LiCuHPS4 in P1 | SG4 (remark: doubtful: the cell and its end members may not have kept one structure) | formation energy referenced to the P1 phases of Cu2HPS4 and Li2HPS4 -0.130 meV/atom